At the r²SCAN+rVV10//rev-vdW-DF2 level, SiH3SiH2SiH2 adsorbed on the Si-terminated (110) face of Mo3Si after preadsorption of 3.7 N(CH3)2 species per nm² (slab area 1.35 × 10⁻¹⁴ cm² per cell) (remark: the same calculation in rev-vdW-DF2 missed its lab check on clean surfaces; the layer rearranges into a higher form than its reference, and a lower one may exist; the search may have missed a lower arrangement of the layer) shows an E_f (vs. SiH4(g), H2(g)) of -1.76 eV.